wurtzite-type Al0.75Sc0.25N with zinc substituted on 4.17% and zirconium on 4.17% of the cation sites, stress-free, one quasi-random Al32Sc12Zr2Zn2N48 cell / DFT (LDA) (remark: the same calculation in r2SCAN+rVV10 missed its lab check) / piezoelectric coupling coefficient k_t^2: 22.0 %
wurtzite AlN with Ca on 18.8% of the cation sites and compensating vacancies on 6.25% of the N sites, stress-free, one quasi-random Al39Ca9N45 cell / r2SCAN+rVV10 (remark: this method missed its lab check) / piezoelectric coupling coefficient k_t^2: 5.5 %
wurtzite Ga0.75Sc0.25N with Gd on 4.17% of the cation sites, stress-free, one quasi-random Ga34Sc12Gd2N48 cell / DFT (r2SCAN) (remark: not checked against measurements) / piezoelectric coupling coefficient k_t^2: 7.9 %
Mg-doped wurtzite ZnO with Mg on 50% of cation sites, confined to alternate (0001) planes, stress-free, Zn24Mg24O48 cell / DFT (LDA) (remark: not checked against measurements) / piezoelectric coupling coefficient k_t^2: 16.9 %
cation-deficient wurtzite ZnO with 2.08% of cation sites vacant to compensate In on 4.17% of cation sites, stress-free, one quasi-random Zn45In2O48 cell / DFT (LDA) (remark: not checked against measurements; the gap is narrow, which makes responses unsure) / piezoelectric coupling coefficient k_t^2: 17.7 %
wurtzite-type AlN with calcium substituted on 8.33% and titanium on 8.33% of the cation sites, (0001) film at 0% biaxial strain, one quasi-random Al40Ca4Ti4N48 cell / r2SCAN+rVV10 (remark: this method missed its lab check) / piezoelectric coupling coefficient k_t^2: 8.6 %
cation-deficient wurtzite AlN with 2.08% of cation sites vacant to compensate Si on 6.25% of cation sites, (0001) film at -2% biaxial strain, one quasi-random Al44Si3N48 cell / DFT (r2SCAN) (remark: the same calculation in r2SCAN+rVV10 missed its lab check) / piezoelectric coupling coefficient k_t^2: 3.6 %
wurtzite AlN containing 16.7 at.% scandium relative to total cations, stress-free, one quasi-random Al40Sc8N48 cell / hybrid DFT (HSE06) (remark: the same calculation in r2SCAN+rVV10 missed its lab check) / piezoelectric coupling coefficient k_t^2: 12.9 %